Crystal  Symmetry  Case  Method  Result
ScAg  -  (110) surface slab, about 7 Å thick  DFT (PBE)  calculated VBM–CBM gap 0.00 eV
TlGaSeS  Fmmm  -  PET-OMAD-S (machine-learned potential)  heat of formation -0.57 eV per atom
HfTiGeSi$_{3}$  C2  (100) face, 4.3 Å film  MACE-MPA-0 (machine-learned potential)  specific surface energy 1.28 J/m2
GaAlN2  P-4m2  (100) surface, 7.9 Å film  DFT (LDA)  electron affinity χ 4.01 eV